Computed values

When rhombohedral BiAlO3 [R3m] is calculated with r2SCAN, the basal-plane hole effective mass is 1.4 m₀ and the hole effective mass along [001] is 2.4 m₀. We ran r2SCAN on trigonal BaPdAsO6 [P312] and found that its per-atom electron population of the occupied As(4p) states is 1.1, its As 4p-band center vs. EF (occupied states) is -5.22 eV, its per-atom electron population of the occupied O(2p) states is 4.9 and its O 2p-band center vs. EF (occupied states) is -2.66 eV. We ran HSE06 on rhombohedral SrRhF6 [R-3] and found that its largest magnitude of the magnetisation integrated over one Rh-centred atomic sphere is 0.62 μ_B. When Ni2Ti3V(PO4)6 [P1] is calculated with r²SCAN+U, the m*h (2° off [111]) is 44 m₀.